First-principles data

With r2SCAN meta-GGA, we obtain for the ScTiN2 (10-14) surface (R-3m, #166) a work function of 2.4 eV.
Calculations on the Gd2Co7-type La2Ni7 (0001) surface with r2SCAN meta-GGA yield a work function of 2.7 eV.
Calculations on the NdNiSn (210) surface (Pnma, #62) (non-spin-polarized) with r2SCAN meta-GGA yield a work function of 3.5 eV.
Calculations on the La3Ge (130) surface (P42/n, #86) with GGA-PBEsol yield a work function of 2.9 eV.
With r2SCAN meta-GGA, we obtain for the (110) surface of PtIn2 (Fm-3m) a work function of 4.4 eV.
With r2SCAN meta-GGA, we obtain for the (211) surface of L12 Pt3In (Pm-3m) a work function of 4.8 eV.
With r2SCAN meta-GGA, we obtain for the Fe5Ni7 (312) surface (C2/m, #12) a work function of 5.0 eV.
Calculations on the TiV2C2 (001) surface (Immm, #71) with r2SCAN meta-GGA yield a work function of 2.6 eV.
Calculations on the Mn3Pd7 (40-1) surface (C2/m, #12) with r2SCAN meta-GGA yield a work function of 4.4 eV.
With r2SCAN meta-GGA, we obtain for the (01-15) surface of MnRh4Ge2 (R-3m) a work function of 4.6 eV.
With r2SCAN meta-GGA, we obtain for the VGe2 (11-21) surface (P6222, #180) a work function of 4.3 eV.
With r2SCAN meta-GGA, we obtain for the (110) surface of Ca2Pt2Ge (C2/c) a work function of 2.4 eV.
Calculations on the Fe6AlGe (112) surface (P4/mmm, #123) with r2SCAN meta-GGA yield a work function of 4.7 eV.
Calculations on the (101) surface of V5B6 (Cmmm) with r2SCAN meta-GGA yield a work function of 4.7 eV.
With r2SCAN meta-GGA, we obtain for the alpha-Ta2C (0001) surface a work function of 5.0 eV.
Calculations on the Sn5Se6 (10-1) surface (C2/m, #12) with r2SCAN+rVV10 yield a work function of 4.7 eV.
Calculations on the (130) surface of CaCo5P3 (Cmcm) with r2SCAN meta-GGA yield a work function of 4.2 eV.
Calculations on the Zr3S (110) surface (P42/n, #86) with r2SCAN meta-GGA yield a work function of 3.1 eV.
Calculations on the Fe2Al3Si3 (100) surface (P21/c, #14) (non-spin-polarized) with r2SCAN meta-GGA yield a work function of 4.3 eV.
With r2SCAN meta-GGA, we obtain for the ZrNb7 (11-23) surface (R-3m, #166) a work function of 3.9 eV.
With r2SCAN+rVV10, we obtain for the (023) surface of Sm4InSe2 (Cmcm) a work function of 3.0 eV.
Calculations on the ZrAsS (011) surface (Immm, #71) with r2SCAN+rVV10 yield a work function of 5.0 eV.
With r2SCAN meta-GGA, we obtain for the Zr3Ti2Si3 (0001) surface (P63/mcm, #193) a work function of 3.5 eV.
With r2SCAN meta-GGA, we obtain for the Pd2Au3 (010) surface (Cmcm, #63) a work function of 5.2 eV.
With r2SCAN meta-GGA, we obtain for the HfFe4As2 (211) surface (P42/mnm, #136) a work function of 4.5 eV.
Calculations on the WCoB (101) surface (Pnma, #62) (non-spin-polarized) with r2SCAN meta-GGA yield a work function of 4.9 eV.
Calculations on the W5Mn4Ru (102) surface (P4/mmm, #123) with r2SCAN meta-GGA yield a work function of 4.2 eV.
With r2SCAN meta-GGA, we obtain for the (201) surface of Ti6PtIn (Pm-3) a work function of 3.9 eV.
Calculations on the Ti10Al3Sb3 (100) surface (Fmm2, #42) with r2SCAN meta-GGA yield a work function of 3.7 eV.
Calculations on the MnNi2 (113) surface (P4/mmm, #123) with r2SCAN meta-GGA yield a work function of 4.7 eV.
With r2SCAN meta-GGA, we obtain for the perovskite GdNiO3 (001) surface (Pnma, #62) a work function of 5.5 eV.
Calculations on the FeGa3 (111) surface (P42/mnm, #136) (non-spin-polarized) with r2SCAN meta-GGA yield a work function of 4.3 eV.